PbHfO3 (lead hafnium oxide) (space group P63/mmc) by r2SCAN meta-GGA -> conduction-band effective mass 0.48 m_e
Pb4SnS2Se3 (space group R-3m) by HSE06 hybrid DFT -> theoretical band gap 0.55 eV
RbInHf2O6 (space group P4/mmm) by DFT-LDA -> theoretical band gap 1.41 eV
V2MoGe2 (space group P4/mbm), +1% biaxial strain in the (110) plane by DFT (PBEsol) -> density of states within about 0.2 eV of the Fermi energy 0.942 states/eV per atom, energy difference ΔE with respect to the unstrained lattice 2.368 meV/atom, mean in-plane stress (negative in compression) 2.906 GPa